{"formula": "clean Ir(111) surface", "case": "surface Ir atom (bonded to 9 Ir, and to Ge of the adsorbate; level with the adsorbate-free surface's top heavy atom) beside intact adsorbed GeCl4, adsorbed at an areal density of 0.98/nm²", "xc": "RPBE ΔSCF on r2SCAN+rVV10 geometries", "remark": "its lab check passed, but had no case like this; partly dissociated, with a bond stretched by over 18%; at best metastable, as a reacted form is lower", "Ir 4f7/2 core-level binding energy relative to EF (calibrated against one experimental peak) [eV]": 60.52, "Ir 4f7/2 core-level shift with respect to the substrate line [eV]": -0.28}